r²SCAN gives LiMnRuO6 in C2 a nearest-neighbour Mn–O distance of 1.86 Å, a nearest-neighbour Ru–O distance of 1.86 Å and a nearest-neighbour Li–O distance of 2.09 Å.
r²SCAN+rVV10 predicts that C16H14F6N4O6S2Te2 in P-1 has a nearest-neighbour C–H distance of 1.08 Å, a nearest-neighbour C–N distance of 1.32 Å, a nearest-neighbour C–F distance of 1.33 Å, a nearest-neighbour O–S distance of 1.45 Å and a nearest-neighbour N–Te distance of 1.99 Å.
r²SCAN predicts that Sc3S4 in I4/mmm has a nearest-neighbour Sc–S distance of 2.56 Å.
r²SCAN gives Fe3Ni6Al in P21/m a nearest-neighbour Ni–Al distance of 2.43 Å, a nearest-neighbour spacing d(Ni–Ni) of 2.43 Å and a nearest-neighbour Fe–Ni distance of 2.46 Å.
r²SCAN+rVV10 predicts that Ir3AuBi8 in R-3 has a nearest-neighbour Ir–Bi distance of 2.69 Å and a nearest-neighbour Au–Bi distance of 2.92 Å.
r²SCAN gives FeRh2Ir5 in I4/mmm a nearest-neighbour Fe–Ir distance of 2.69 Å, a nearest-neighbour spacing d(Ir–Ir) of 2.69 Å and a nearest-neighbour spacing d(Rh–Rh) of 2.69 Å.
r²SCAN predicts that CsErP4O12 in P21/c has a nearest-neighbour P–O distance of 1.48 Å, a nearest-neighbour Er–O distance of 2.27 Å and a nearest-neighbour Cs–O distance of 3.07 Å.
r²SCAN gives ScZr3Pd4 in I4/mmm a nearest-neighbour Sc–Pd distance of 2.81 Å and a nearest-neighbour Zr–Pd distance of 2.81 Å.